First-principles data

calcium zirconium borate in R-3, No. 148 was studied in r2SCAN, quasi-harmonic to first order, where its coefficient of linear thermal expansion parallel to c at 300 K from DFT with the r2SCAN functional equals 14.0 10⁻⁶/K.
Within r2SCAN, quasi-harmonic to first order, TbNbO4 in P2/c is found to have a coefficient of linear thermal expansion parallel to c at 300 K from DFT with the r2SCAN functional of 4.1 10⁻⁶/K.
columbite-type magnesium niobate was studied in r2SCAN, quasi-harmonic to first order, where its coefficient of linear thermal expansion parallel to c at 300 K from DFT with the r2SCAN functional equals 5.8 10⁻⁶/K.
Within r2SCAN+rVV10, quasi-harmonic to first order, MoTe3O9 in P31c is found to have a coefficient of linear thermal expansion parallel to c at 300 K from DFT with the r2SCAN functional of 15.2 10⁻⁶/K.